First-principles data

Task: estimate the DFT (r2SCAN) result for a Zn atom (with a share of the trapped electrons; neighbours O at 2.08, 2.15, 2.22 and 2.23 Å; nearest metal In at 2.56 Å; 4.61 Å from the defect) at interstitial H (charge -1; as a hydroxyl; nearest metals Ga at 2.3 Å, In at 2.4 Å, Ga at 2.4 Å, Ga at 2.6 Å and In at 3.0 Å) in amorphous InGaZnO4 (remark: not checked against measurements; a learned potential made the glass; metals trap two of the electrons, and in HSE06 such forms are almost never as stable as charge +1; includes a lasting rearrangement of the glass; without the cell's charged background, about 0.2 eV higher per unit of positive charge; with the core hole its sign may differ).
Answer: initial-state Zn 1s binding-energy shift (relative to its element's mean in the defect-free film) 0.72 eV and initial-state Zn 1s binding-energy shift (relative to the same atom without the defect) 0.69 eV